cubic Sb4SiS8 in F-43m, No. 216 by TPSSh => median ħω of optical transitions 4.420 eV
tetragonal Na6S2O9 in I4/mmm, No. 139, substitutional Se on the O site (6-fold site), site fraction 1/18 by DFT (PBEsol) => median ħω of optical transitions 9.859 eV
monoclinic Sb4SeTe5 in P2/m, No. 10 by r2SCAN+D4 => median ħω of optical transitions 1.831 eV
Ca4GeS5 in I4 by r2SCANh => median ħω of optical transitions 6.164 eV